Calculated properties

cubic V₄NbTa (F4̄3m) was studied in r²SCAN (remark: without LO-TO splitting), where its ω_max(Γ) equals 349 cm^-1.
Within GGA-PBEsol, orthorhombic ZnNiPdCa₂ (Imm2) (remark: without LO-TO splitting) is found to have an ω_max(Γ) of 220 cm^-1.
Within r²SCAN, TaIrRhZn (I-4m2) (+0.75% uniaxial strain along [001]) (remark: without LO-TO splitting) is found to have an ω_max(Γ) of 203 cm^-1.
cubic Ni₂Nb (Fd3̄m) was studied in MACE-MPA-0 (machine-learned potential) (remark: without LO-TO splitting), where its ω_max(Γ) equals 361 cm^-1.